First-principles data

At the PBEsol level, a free-standing 2D crystal of Mo1 S1 Se1 (remark: doubtful) shows an EA of 3.61 eV.
According to PBE, intermetallic Nd₂₂MnOs₇ [No. 225] has a ΔH_f of 0.05 eV atom⁻¹.
At the SevenNet-l3i5 (machine-learned potential) level, O4 Si1 Ti1 [No. 3] shows a G_VRH of 18.46 GPa and an E_Hill of 50.21 GPa.
According to PBE, ordered Zr₀.₅Ti₀.₅Si₂ [No. 22] has a unit-cell parameter a of 4.967 Å, a b-axis length of 8.493 Å, a unit cell dimension c of 8.811 Å, a density ρ of 4.493 g/cm³, a mean distance to the closest neighbouring atom of 2.609 Å and a minimum first-shell distance around Zr of 2.651 Å.